Computed values

crystal & space group & method & Bader partial charge averaged over Hg sites [e] & Bader partial charge averaged over Pu sites [e] & Bader partial charge averaged over O sites [e] \\
\hline
monoclinic Hg2PuO5 & C2/c & r2SCAN & 1.06 & 2.68 & -0.96 \\